Calculated properties

When cleavage fracture on a (100) plane decorated with Cr_Cu substitutional defects in cubic Cu (Fm3̄m, No. 225) (3.92 Cr atoms/nm² (1 per 4 primitive surface cells), charge-neutral supercell, cleaved between atomic layers 1.79 Å apart) is calculated with r2SCAN+rVV10 on r2SCAN geometries (remark: not checked against measurements), the change in rigid work of separation per Cr atom relative to the pure crystal is -0.04 eV, the rigid-block cohesive strength estimated at the separation of maximum traction in r2SCAN is 24.8 GPa and the peak traction change Δσ_max/σ_max,0 relative to the pure crystal (estimated at the r²SCAN peak opening) is -1.7 %.